Relaxed structures from a DFT study of the reaction O-GaEt2* + H2O → O-GaEt(OH)* + C2H6 (co-reactant's ligand exchange; following O-H* + GaEt3 → O-GaEt2* + C2H6; the grafted Ga is bonded to one O and one OH of the surface) on hydroxylated rutile SnO2(110), with 4.7 terminal OH and 4.7 bridging OH per nm²

They can include metastable forms and reference structures, such as a clean host or a free molecule. Learned potentials proposed many of the starting structures, and made any amorphous part.

A slab (C2GaH29O109Sn48), relaxed in r2SCAN+rVV10 with the first 90 atoms held:
189
Lattice="11.7086 0 0 4.0184 10.9974 0 0 0 32.5" pbc="T T F"
H 0.828 0.143 6.003
H 3.453 1.976 6.006
H 6.062 3.806 6
H 8.692 5.643 6.003
H 11.317 7.475 6.007
H 13.927 9.304 6.001
O 2.922 1.295 6.444
O 5.537 3.125 6.444
O 8.164 4.962 6.444
O 10.786 6.794 6.445
O 13.402 8.622 6.445
O 4.319 10.459 6.444
H 6.565 1.755 6.693
H 9.187 3.588 6.692
H 11.807 5.422 6.694
H 2.718 7.256 6.695
H 5.341 9.089 6.694
H 7.963 10.921 6.693
O 7.095 1.01 7.107
O 9.716 2.843 7.107
O 12.337 4.676 7.109
O 3.249 6.51 7.108
O 5.871 8.343 7.108
O 8.492 10.176 7.108
O 9.669 0.12 8.24
O 12.29 1.953 8.241
O 3.202 3.786 8.242
O 5.824 5.618 8.24
O 8.445 7.452 8.241
O 11.066 9.284 8.242
Sn 2.659 1.777 8.392
Sn 5.279 3.61 8.392
Sn 7.901 5.443 8.391
Sn 10.522 7.275 8.392
Sn 13.143 9.109 8.392
Sn 4.056 10.942 8.392
Sn 8.5 1.793 8.464
Sn 11.122 3.626 8.466
Sn 2.034 5.459 8.466
Sn 4.655 7.292 8.465
Sn 7.277 9.125 8.466
Sn 9.898 10.958 8.466
O 4.719 1.633 8.638
O 7.339 3.466 8.635
O 9.961 5.299 8.638
O 12.582 7.132 8.638
O 3.494 8.965 8.635
O 6.116 10.798 8.637
O 7.262 0.776 9.745
O 9.883 2.609 9.745
O 12.504 4.442 9.746
O 3.417 6.274 9.746
O 6.038 8.107 9.745
O 8.659 9.94 9.746
O 11.658 0.071 10.449
O 5.192 3.738 10.449
O 7.813 5.57 10.449
O 2.571 1.904 10.45
O 10.434 7.403 10.45
O 13.056 9.236 10.45
Sn 1.314 0.911 11.747
O 5.114 1.058 11.712
Sn 3.936 2.744 11.747
O 7.735 2.891 11.712
Sn 6.556 4.577 11.747
O 10.356 4.724 11.713
Sn 9.178 6.41 11.747
O 12.977 6.557 11.713
Sn 11.799 8.243 11.747
O 3.89 8.39 11.713
Sn 14.42 10.076 11.748
O 6.511 10.223 11.714
Sn 7.173 0.904 11.802
Sn 9.794 2.737 11.802
Sn 12.415 4.57 11.802
Sn 3.328 6.403 11.802
Sn 5.949 8.236 11.802
Sn 8.57 10.069 11.802
O 9.226 0.759 11.857
O 11.847 2.592 11.857
O 2.76 4.425 11.858
O 5.381 6.258 11.858
O 8.002 8.091 11.858
O 10.623 9.924 11.857
O 2.657 1.782 13.054
O 5.278 3.615 13.054
O 7.899 5.448 13.054
O 10.52 7.28 13.054
O 13.141 9.114 13.054
O 4.054 10.947 13.054
O 7.124 0.973 13.847
O 9.747 2.807 13.845
O 12.374 4.638 13.849
O 5.902 8.296 13.845
O 8.527 10.138 13.845
O 3.281 6.463 13.85
O 12.264 1.997 15.049
Sn 11.697 0.016 15.096
O 9.643 0.162 15.052
Sn 2.606 1.845 15.105
Sn 5.23 3.681 15.099
O 3.174 3.825 15.064
Sn 7.855 5.516 15.099
O 5.799 5.663 15.054
Sn 10.477 7.349 15.108
O 8.421 7.497 15.056
Sn 7.244 9.176 15.138
Sn 13.094 9.179 15.103
O 11.039 9.328 15.052
Sn 5.845 0.011 15.157
O 4.665 1.695 15.187
Sn 8.469 1.845 15.153
O 7.289 3.531 15.184
Sn 11.091 3.681 15.15
O 9.912 5.366 15.183
Sn 13.712 5.51 15.165
O 12.533 7.193 15.183
Sn 4.618 7.339 15.151
O 3.446 9.025 15.179
O 6.066 10.856 15.173
O 7.204 0.856 16.445
O 9.832 2.698 16.442
O 5.974 8.204 16.443
O 12.442 4.537 16.457
O 3.361 6.366 16.469
O 8.584 10.023 16.452
O 11.637 0.104 17.144
O 2.521 1.919 17.167
O 5.146 3.8 17.152
O 7.78 5.639 17.153
O 10.416 7.464 17.172
O 13.034 9.268 17.152
O 5.065 1.11 18.272
O 7.685 2.952 18.261
O 10.314 4.787 18.276
Sn 3.903 2.773 18.423
Sn 6.536 4.612 18.425
Sn 9.159 6.455 18.436
O 12.96 6.622 18.359
O 3.852 8.427 18.39
Sn 14.385 10.136 18.432
O 6.456 10.255 18.374
Sn 1.258 0.942 18.467
Sn 7.134 0.966 18.503
Sn 9.748 2.812 18.501
Sn 12.371 4.637 18.516
Sn 3.302 6.439 18.542
Sn 5.908 8.29 18.481
Sn 11.791 8.296 18.475
Sn 8.531 10.132 18.51
O 9.2 0.829 18.587
O 11.823 2.635 18.646
O 2.727 4.429 18.603
O 5.396 6.296 18.625
O 10.591 9.958 18.616
O 7.978 8.123 18.668
O 2.686 1.737 19.809
O 5.307 3.57 19.783
O 7.935 5.407 19.795
O 10.552 7.239 19.814
O 13.088 9.247 19.759
O 4.05 10.913 19.767
H 3.212 1.006 20.232
H 5.837 2.828 20.198
H 8.466 4.662 20.208
H 11.079 6.498 20.231
O 6.883 1.443 20.453
O 9.486 3.275 20.457
O 12.119 5.071 20.476
O 8.348 10.609 20.474
O 3.292 6.503 20.553
O 5.708 8.514 20.57
H 13.647 9.049 20.644
H 6.342 0.763 20.88
H 8.938 2.598 20.88
H 11.57 4.391 20.893
H 2.629 5.881 20.885
H 5.433 7.648 20.911
H 7.976 9.871 20.972
Ga 4.504 9.903 21.313
H 3.135 7.964 21.366
O 14.686 8.913 21.602
H 12.373 1.941 21.795
H 2.375 0.172 22.408
C 1.317 0.044 22.654
C 0.616 1.403 22.744
H 11.27 1.296 23.007
H 1.081 2.036 23.504
H 5.301 10.519 23.613
